When SrZrO3 (SZO) in Pnma (ε_biax = +1% in the (001) plane) is calculated with GW (G0W0@r2SCAN), the theoretical bandgap is 5.4 eV.
When Mg2RhAl3 in R-3m is calculated with vdW-DF-cx, the formation energy per atom is -0.4 eV atom⁻¹.
When Cs2AgSb in Cmcm is calculated with HSE, the volume per atom is 43 A^3/atom.
When NbMn4Cd in F-43m (same cell size and shape as NbMn4In) is calculated with MS-B86bl (remark: doubtful: the run may have ended in a false, metastable or unconverged electronic or spin state), the mean density of states in a window of roughly ±0.2 eV centred on E_F is 1.297 states/eV per atom, the spin polarisation in the vicinity of the Fermi level is -2.68 % and the highest spin magnetic moment among all atomic sites is 1.846 Bohr magnetons.